Calculated properties

Task: estimate the r2SCAN molecular dynamics result for the recoil ejection of Si from the surface of bare Si(100), with buckled dimers (p(2×2)) (kick along the outward normal to the Si atom, which has 4 Si-Si bonds to the surface and lies 1.46 Å below the highest atom, 1.18 nm² cell at 0 K, one trajectory after a recoil of 10.49 eV).
Answer: upward displacement of the Si atom at 58.78 fs 3.55 angstrom, upward displacement of the Si atom at 72.53 fs 4.06 angstrom, upward displacement of the Si atom at 89.35 fs 4.57 angstrom and upward displacement of the Si atom at 109.74 fs 5.07 angstrom